Simulation summary

r2SCAN+rVV10 predicts that the (01-12) surface of BiSc3Te2 (R-3m) has an E$_{surf}$ of 0.78 J/m^2.

r2SCAN gives orthorhombic Ho$_{2}$Ni$_{2}$Al (Immm, #71) a V/N of 18.2 Å³/atom.

LDA predicts that cubic AcTe (110) (Fm-3m, #225) has a work function φ of 2.82 eV.

RPBE predicts that ThCr2Si2-type SrCo$_{2}$Si$_{2}$ (001) (I4/mmm, #139) has an energy of hydrogen adsorption with the revised Perdew–Burke–Ernzerhof (RPBE) functional of -0.29 eV.

r2SCAN gives paranatrolite (Na$_{2}$Al$_{2}$Si$_{3}$O$_{10}$·3H$_{2}$O) a V/N of 11.1 Å³/atom.

r2SCAN predicts that orthorhombic Sc$_{4}$HfN$_{5}$ (Immm, #71) has a degree of elongation of the equilibrium particle shape of 1, a flatness of the Wulff construction of 1, an area-averaged γ of the equilibrium crystal shape (ECS) of 1.467 J/m^2, a formation energy of a 5-nanometer particle of -2.030 eV per atom and an equilibrium morphology sphericity of 0.81.

r2SCAN predicts that the (201) surface of CaPdCu (Pnma) has a work function φ of 3.16 eV.

r2SCAN predicts that Mn3Fe13 (Amm2) has a formation enthalpy of 0.08 eV per atom.